* amorphous InGaZnO4, O atom (neighbours Ga at 1.82 Å (which has 4 O), Zn at 1.93 Å (4 O), In at 2.11 Å (5 O)), sample 4, generated by quenching, no defect introduced, smeared by 1 eV, energy axis anchored to the peak position measured for ZnO: LAK with a full core hole on r2SCAN geometries (remark: not checked against measurements; a learned potential made the glass) O K-edge absorption cross section at the 1st of 3 peaks 1.05 Mb, oxygen K-edge photoabsorption cross section at peak 2 of 3 0.69 Mb, O K-edge XAS peak height (absolute cross section, 3rd of 3 peaks) 0.45 Mb